According to r²SCAN on r²SCAN+rVV10 geometries, a free-standing (011) film of 8 cation layers cut from polar orthorhombic (Pca21) Hf0.5Zr0.5O2 (polar axis c, Hf and Zr in alternate planes, with 3 HCl taken up on each face per 37 Å² cell) (remark: not checked against measurements; it may have no barrier to the lower form; some molecules are loosely bound and turn easily; sensitive to the arrangement of H; only metastable) has a vacuum level at the polarization's positive face minus that at its negative face of -2.20 eV.
At the r²SCAN+rVV10 level, a polar o-phase (Pca21) ZrO2 (111) film with 5 layers of metal ions and vacuum on both sides (bulk P ∥ c, 1×2 cell, 1 × [OH⁻(ads) on the +P face, H⁺(ads) on the −P face] per 92 Å² cell) (remark: not checked against measurements; sensitive to the arrangement of H) shows a vacuum level at the polarization's positive face minus that at its negative face of -0.74 eV and a change in ionisation energy from the bare film (from the bulk band edge, mean of both faces) of -0.51 eV.